First-principles data

Formula & Case & Theory & Remark & Average change in carbon 1s binding energy from its perfect-crystal value for 2 atoms 3.0 Å from the defect center (initial-state approximation) [eV] & Initial-state C 1s core-level binding energy shift relative to the pristine crystal, averaged over 2 atoms at 3.1 Å from the defect center (lower value of 2 inequivalent site types at that distance) [eV] & C 1s BE(defective) − BE(pristine), initial state only, 2-atom mean for the higher-valued of 2 kinds of site at 3.1 Å from the defect centre [eV] & Initial-state C 1s core-level binding energy shift relative to the pristine crystal, averaged over 5 atoms at 3.2 Å from the defect center (lower value of 2 inequivalent site types at that distance) [eV] & Initial-state C 1s core-level shift (CLS, binding-energy scale) from pristine bulk for one atom in the shell 3.2 Å from the defect center, higher in value of the shell's 2 site classes [eV] \\
\hline
4H-SiC & interstitial fluorine next to fluorine replacing carbon, 4H structure, charge state 0, at the carbon site coordinated by 4 silicon atoms at 1.89 Å & r²SCAN & such values missed their lab check & 0.45 & 0.00 & 0.44 & 0.05 & 0.10 \\